Calculated properties

r2SCANh gives C$_{6}$H$_{11}$NO$_{2}$ in P$\bar{1}$ (+1.5% uniaxial strain along [010]) (remark: doubtful: a label or description may not fit the structure that was computed) a calculated smallest direct gap of 6.267 eV.

TPSSh gives SnPb$_{2}$S$_{2}$Te in P$\bar{3}$m1 a calculated band gap of 0.59 eV.

r²SCAN gives Ru$_{5}$Co$_{4}$ in I4/mmm a lattice constant a of 7.711 Å, a lattice constant c of 3.662 Å, a density of 11.30 g/cm³, a mean distance to the nearest neighbour of 2.538 Å, a shortest distance from Co to its first shell of neighbours of 2.525 Å and a longest distance from Co to its first shell of neighbours of 2.593 Å.

HSE06+D3 predicts that RuN$_{3}$O$_{3}$Br in P6$_{3}$mc (on the lattice of FeN3O3Br) has a calculated smallest direct gap of 2.138 eV.

rVV10 gives C16H6Cl2N4 in P21/c a lowest optical phonon at the zone centre (negative if imaginary) of 19.54 cm⁻¹.

MACE-MPA-0 (machine-learned potential) gives Cd$_{6}$STe$_{5}$ in C2/m a lowest optical phonon at the zone centre (negative if imaginary) of -95.43 cm⁻¹.

rev-vdW-DF2 predicts that Mo$_{5}$SSe$_{4}$Te$_{5}$ in P3m1 has a formation energy of -0.28 eV/atom.

HISS gives ZnAg$_{4}$Sr in P$\bar{6}$m2 a volume of 21.8 Å³/atom.

PBEsol gives VMg$_{2}$O$_{3}$ in P$\bar{3}$m1 a volume of 9.0 Å³/atom.

HISS predicts that Mn$_{6}$WMo$_{2}$Si$_{3}$ in C2/m has a volume of 11.6 Å³/atom.

LDA predicts that AlCo$_{6}$Ni in P4/mmm has a volume of 10.3 Å³/atom.

HSE06+D3 predicts that C$_{6}$H$_{6}$IAs in P2$_{1}$/m has a volume of 14.4 Å³/atom.

r²SCAN gives ReMnSn$_{2}$O$_{6}$ in Fm$\bar{3}$m (remark: doubtful) a density of states within about 0.2 eV of the Fermi level of 0.465 states/eV per atom, a spin polarisation near the Fermi level of -29.37 % and a largest spin moment on one atom of 4.167 μB.

PET-OMat-S (machine-learned potential) gives Cs2CaMg2Te4 in C2/m a bulk modulus of 17 GPa.

r²SCAN gives CoIrScGe in F$\bar{4}$3m (on the lattice of ScIrCoSn) an elastic constant C12 of 76.93 GPa, an elastic constant C44 of 38.79 GPa, a largest spin moment on one atom of 1.479 μB, a Poisson's ratio (Hill average) of 0.337, a longitudinal speed of sound in a polycrystal of 3.917 km/s and a transverse speed of sound in a polycrystal of 1.942 km/s.

rigid-ion Morse (force field) predicts that strontia (SrO) in P6$_{3}$/mmc (+2% biaxial strain in the (11-20) plane) has an energy relative to the unstrained cell of 6.315 meV/atom and a mean in-plane stress, positive in tension of 2.916 GPa.